| Crystal | Symmetry | System | Theory | Result |
|---|---|---|---|---|
| Be2CON2 | Pmn21 | - | r2SCAN | K_0 217 GPa |
| Mn3Pb | Cmcm | (110) surface | r2SCAN | specific surface energy 0.69 J m⁻² |